Computed values

bare GaN(10-10), ordered monolayer of the carboxylic acid C12H24O3 (R-COOH → RCOO* + H*, R = 11-hydroxyundecyl, H* on a surface anion), 2.43 molecules per nm², 2 per cell by rev-vdW-DF2 (remark: this kind of calculation missed its lab check) => height of the monolayer's topmost atom above that of the uncoated surface, excluding hydrogen atoms 8.3 Å
(0001) face of bare rhenium, ordered monolayer of the amine C10H6F17N (R-NH2 → RNH2*, R = 1H,1H,2H,2H-perfluorodecyl), 2.54 molecules per nm², 1 per cell by rev-vdW-DF2 (remark: this kind of calculation missed its lab check) => height of the monolayer's topmost atom above that of the uncoated surface, excluding hydrogen atoms 11.4 Å
clean (110) facet of NiAl, ordered monolayer of the thiol C12H23F3S (R-SH → RS* + ½ H2, R = 12,12,12-trifluorododecyl), 4.33 molecules per nm², 1 per cell by rev-vdW-DF2 (remark: this kind of calculation missed its lab check) => height of the monolayer's topmost atom above that of the uncoated surface, excluding hydrogen atoms 14.9 Å
bare Ru(0001), ordered monolayer of the sulfonic acid C6H6O3S (R-SO3H → RSO3* + ½ H2, R = phenyl), 4.54 molecules per nm², 2 per cell by rev-vdW-DF2 (remark: this kind of calculation missed its lab check) => height of the monolayer's topmost atom above that of the uncoated surface, excluding hydrogen atoms 7.1 Å